At the r2SCAN+rVV10 level, CrRuTe3 in Pm shows an E_form of -0.3 eV/atom.
At the DFT-r2SCAN level, a (01-12)-oriented surface of Cl1 F2 Na1 in R-3m shows an E_vac − E_VBM of 7.0 eV.
According to DFT-r2SCAN, Ru1 Si3 in P-1 has a magnetic moment per atom of 0.0 μB per atom.
According to DFT-r2SCAN, Co5 Cu4 Se8 in P4/mmm has a bulk modulus B of 56 GPa.
According to DFT-r2SCAN, the (100) surface of Mn5Fe3C4 in Amm2 has a surface energy of 2.3 J/m^2.
At the HSE06 fit to orders level, Ca4Cu3TiO9 in Ima2 (transition: Néel) shows a mean-field T_N from exchange constants fitted to magnetic orderings in HSE06 of 719 K, a θCW (HSE06, fit to magnetic configurations) of -862 K, a magnon bandwidth W from a fit to HSE06 energies of magnetic configurations of 429 meV and a HSE06 magnon velocity vm by the energy-mapping method of 177.7 km/s.
According to r2SCAN+rVV10, In1 Li4 O2 in R-3m has a theoretical density of 3.63 g/cm3, an energy relative to competing phases of 134 meV per atom, an E_coh of 3.70 eV/atom and a N(EF) of 0.11 per eV per atom.
At the DFT-r2SCAN level, a (100)-oriented surface of C1 Mn3 V1 in Pm-3m shows a surface energy of 1.8 J/m^2.
According to DFT-r2SCAN, Mn2 O6 Ta1 in P4₂nm has a maximum spin polarization of the current over all directions of 0.00 %, a largest altermagnetic band splitting of 0.00 eV, a mean altermagnetic band splitting of 0.000 eV and an altermagnetic (AM) stabilisation energy ΔE = min(E_non-AM) − min(EAM) of -22.1 meV per magnetic atom.
According to r2SCAN+rVV10, Ni3 Ru1 Sb3 in Cc has an average volume per atom of 16 Å^3/atom.
According to r2SCAN+rVV10, AgSbTe in P21/c has an average volume per atom of 28 Å^3/atom.
According to DFT-r2SCAN, C2 V3 in Fddd has an average volume per atom of 10 Å^3/atom.